First-principles data

When monoclinic UO(P2O7) (C2/m) is calculated with r2SCAN+rVV10, the electrons per atom (filled shells, U 6d) is 1.6, the band centre from the valence band top (filled shells, U 6d) is -4.29 eV, the electrons per atom (filled shells, U 5f) is 2.4, the band centre from the valence band top (filled shells, U 5f) is -2.66 eV, the electrons per atom (filled shells, P 3p) is 1.1 and the band centre from the valence band top (filled shells, P 3p) is -5.61 eV. We ran r2SCAN on BaCa2La (P4/mmm) and found that its electrons per atom (filled shells, Ba 5p) is 6.0, its band centre from the Fermi level (filled shells, Ba 5p) is -14.44 eV, its electrons per atom (filled shells, La 5d) is 2.8, its band centre from the Fermi level (filled shells, La 5d) is -0.64 eV, its electrons per atom (filled shells, La 4f) is 0.1 and its band centre from the Fermi level (filled shells, La 4f) is -0.42 eV.